Calculated properties

HISS gives TiMo₈ in I4/mmm a theoretical bandgap of 0.0 eV.
HISS+SOC predicts that the (001) face of Ta₄NbC₄ in I4/m (6.7 Å thick film) has a theoretical bandgap of 0.0 eV.
vdW-DF-C09 predicts that the (110) surface of RuCuAl2 in Fm-3m (6.3 Å film) has a theoretical bandgap of 0.0 eV.
vdW-DF2 predicts that the (110) surface of ScRhPtZn in F-43m (8.8 Å film) has a theoretical bandgap of 0.0 eV.
HISS predicts that the (110) surface of Zr2NbPd in P4/mmm (4.7 Å film) has a theoretical bandgap of 0.0 eV.
HISS predicts that the (110) face of MgZn₂Te₃ in C222₁ (17.7 Å thick film) has a theoretical bandgap of 2.9 eV.
GGA-PBEsol predicts that Sr2PbS3 in C2/c has a theoretical bandgap of 2.5 eV.
HSE predicts that RaAg2SiSe4 in I222 has a theoretical bandgap of 1.5 eV.
HSE12s predicts that the (110) face of Sc₂HfIn₃ in P4/mmm (6.7 Å thick film) has a theoretical bandgap of 0.0 eV.
r²SCAN gives CaRuRhAs₂ in I4̄m2 a theoretical bandgap of 0.0 eV.
r²SCAN gives La₂Al₂PbGe₃ in P3m1 a theoretical bandgap of 0.0 eV.
HSE12s gives a (110) slab of GdPdBi (around 12 Å in thickness) a theoretical bandgap of 0.0 eV.